- pristine W(100), one impact of a neutral 15 eV He atom, incident along the normal, on a line that passes 0.77 Å from W at the top and 1.23 Å from W 1.5 Å below the top, slab at 0 K: r2SCAN molecular dynamics (remark: one trajectory, not a mean) greatest depth of the He (below the host's highest atom, negative above it) -0.67 Å, closest approach of the projectile to any W atom 1.19 Å, greatest recoil energy of any of the slab's W atoms 0.54 eV